First-principles data

Ga3Al2N2As3 (R3m), (11-20) surface, 7.3 Å film
functional: LDA
electron affinity (EA): 4.07 eV

CuTiGeSi (P4/nmm, no. 129), Cu_Si^{0}, simulation box of 32 atoms
functional: PBEsol
average DOS within approximately ±0.4 eV of the Fermi level: 0.482 states/eV per atom

Sr4MgIn3 intermetallic (R-3m, no. 166)
functional: HSE06
B_0: 27 GPa

BaRhCu2, (11-20) film, about 8 Å thick (on the ordered crystal's own axes)
functional: LDA
average DOS within approximately ±0.2 eV of the Fermi level: 0.521 states/eV per atom

CaLa2Cu4Si4 (Immm), neutral La vacancy, 33-atom cell, from the pure elements
functional: PBEsol
formation energy: 4.65 eV

FePt3 intermetallic (P4/mmm, no. 123), Cr_Fe, 1 out of 8
functional: PBEsol
energy of substitution: -0.07 eV

WSeTe (C2/m, no. 12)
functional: r²SCAN+D3(BJ)
average DOS within approximately ±0.2 eV of the Fermi level: 0.223 states/eV per atom

chalcopyrite copper gallium telluride, As_Cu, 1 out of 8
functional: PBEsol
energy of substitution: 1.90 eV

GaIn4BAs6 (P1, no. 1), Ga_In^{0} (site 1 of 4), pure-element reservoirs, 36-atom supercell
functional: LDA
remark: doubtful: it includes the strain energy of another functional's geometry
formation energy: -0.27 eV

SrNiCu2 intermetallic (R-3m, no. 166), (11-20) facet, 6.2 Å thick film
functional: MACE-MPA-0 (machine-learned potential)
surface energy per unit area: 0.95 J/m^2

magnesium cadmium telluride MgCd5Te6 (P-4m2, no. 115), Cl_Te (site 1 of 3), 1 out of 12
functional: r²SCAN+D4
remark: doubtful
total spin moment per cell: 0.239 μB
highest spin magnetic moment among all atomic sites: 0.016 μB

magnesium cadmium mercury sulfide MgCd3Hg3S7 (P1, no. 1), Al_Cd (site 1 of 3), 1 out of 6
functional: HSE06
theoretical widest band gap in the vicinity of the Fermi level: 1.280 eV
theoretical electronic gap between occupied and empty levels: 0.000 eV

Ti4Mo3 (C2/m)
functional: PET-OMat-S (machine-learned potential)
remark: without LO-TO splitting
ω_max(Γ): 256 1/cm

LaCoC (P21/c), (010) surface, 6.2 Å film
functional: HSE06
remark: doubtful: it includes the strain energy of another functional's geometry
surface energy per unit area: 1.23 J/m^2

calcium yttrium zirconium nitride Ca3YZr2N6 (C2/m, no. 12)
functional: PBEsol
B_0: 156 GPa

hafnium zirconium palladium arsenide Hf2ZrPd4As4 (I-42m, no. 121)
functional: B1WC
theoretical E_gap: 1.02 eV

In8P5Sb3 (P1, no. 1), Te_Sb (site 1 of 3), 1 out of 6
functional: LDA
theoretical electronic gap between occupied and empty levels: 0.000 eV

CsCl-type InLa, La_In^{0}, simulation box of 32 atoms
functional: vdW-DF-cx
average DOS within approximately ±0.4 eV of the Fermi level: 0.856 states/eV per atom

BaYNO (Pca21), (100) surface, 3.6 Å film
functional: HSE06
theoretical E_gap: 1.66 eV

Ba2Ag intermetallic, slab cut parallel to the (100) plane, ca. 12 Å thick
functional: r2SCAN
work function φ: 2.60 eV

ZrAgAl intermetallic (Cmcm, no. 63), (100) facet, 9.3 Å thick film
functional: r2SCAN
work function φ: 3.59 eV

Ir2Co2NiAl5 intermetallic, slab cut parallel to the (110) plane, t_film ≈ 8 Å, surface ∥ parent {101}_tet, Ag replacing the outermost Al
functional: r2SCAN
average DOS within approximately ±0.2 eV of the Fermi level: 0.407 states/eV per atom
spin polarization near E_F: -5.23 %
highest spin magnetic moment among all atomic sites: 1.612 μB

SrScPt2In intermetallic (I-4m2, no. 119), Vac_Pt^{0}, pure-element reservoirs, 25-atom supercell
functional: r²SCAN+SOC
remark: doubtful: it includes the strain energy of another functional's geometry
formation energy: 2.59 eV

Ti2WAl intermetallic (P4/mmm, no. 123), (110) facet, 11.4 Å thick film
functional: PBEsol
work function φ: 4.60 eV

HfGe3O8 (P2/m), neutral Li interstitial, 48-atom cell, from the pure elements
functional: r2SCAN
formation energy: -0.16 eV

copper gold oxide CuAuO2 (P63/mmc, no. 194)
functional: PBEsol+DMFT
largest screened d-shell local moment in the paramagnetic phase: 0.676 μB
instantaneous d-shell moment (maximum over sites): 0.972 μB
QP mass enhancement: 2.490

Sc5As4Se (I4/m, no. 87), (110) facet, 12.1 Å thick film
functional: r2SCAN
work function φ: 3.78 eV

MgLaAu2Zn2 intermetallic (P-3m1, no. 164), (11-20) facet, 8.9 Å thick film
functional: PET-MAD-S 1.6 (machine-learned potential)
surface energy per unit area: 1.12 J/m^2

iron cobalt nickel selenide FeCo2NiSe6 (R3, no. 146), Ni_Co^{0} (site 1 of 2), simulation box of 30 atoms
functional: HSE06
average DOS within approximately ±0.4 eV of the Fermi level: 0.282 states/eV per atom

TlSe-type GaInSe2
functional: r2SCAN
volume: 25.8 Å3/atom

spinel Ni2MnO4
functional: PBEsol
remark: doubtful: two programs disagree under PBEsol
heat of formation: -1.05 eV atom⁻¹

Hf2TeSe (Pc)
functional: PET-OMat-S (machine-learned potential)
G_Hill: 61.58 GPa
isotropic Young's modulus in the Voigt–Reuss–Hill (VRH) scheme: 157.4 GPa
highest Gamma-point phonon wavenumber of the calculated cell: 217.2 1/cm
mixing energy relative to HfSe and HfTe in the I41md structure: 55.18 meV/atom
ν_H: 0.278
longitudinal acoustic velocity (polycrystalline average): 4.306 km s⁻¹